{"compound": "Cd7ZnTe8", "space_group": "P3m1", "system": "As substituting for Te (site 3 of 8), 1 in 24", "method": "HSE06", "remark": "doubtful: it includes the strain energy of another functional's geometry", "energy of substitution [eV]": 1.9}